{"compound": "TaNb3Ru4", "space_group": "P4/mmm", "system": "(110) surface, 4.3 Å film", "method": "HSE12s", "remark": "doubtful: it includes the strain energy of another functional's geometry", "surface energy per unit area [J/m2]": 2.59}
{"compound": "Ni3PtCo2Fe2", "space_group": "Pmm2", "system": "neutral Ni-on-Co antisite (Ni_Co) (next to 2 Co, 4 Fe, 4 Ni and 2 Pt), relative to the pure elements, supercell of 32 atoms", "method": "optPBE-vdW", "remark": "doubtful: it includes the strain energy of another functional's geometry", "formation energy E_f [eV]": -0.03}